Calculated properties

Within LAK on r2SCAN geometries, an O atom (bonded to 1 In, 1 Ga and 1 Zn; to 2 In and 1 Ga without the defect; 3.29 Å from the defect) at an O vacancy (charge +2; the missing O was bonded to 3 In and 1 Zn; nearest metals Zn at 1.7 Å, In at 2.2 Å, In at 2.3 Å, Ga at 3.1 Å and Ga at 3.3 Å) in amorphous InGaZnO4 (remark: such values missed their lab check; a learned potential made the glass; includes a lasting rearrangement of the glass) is found to have an oxygen-17 quadrupolar coupling C_Q of 4.47 MHz.